Simulation summary

Crystal  Case  Theory  Remark  Transition level above valence band of In0.5Ga0.5As (0/-1) [eV]
V_As–O complex near the interface of Al2O3 with As-terminated In0.5Ga0.5As(001)  1.1 Å into the In0.5Ga0.5As from interface 1, the upper As-terminated (001) face of In0.5Ga0.5As against Al2O3  HSE06  one site in one model; one charge is only metastable; includes a wider rearrangement of the stack; this method missed its lab check  -0.39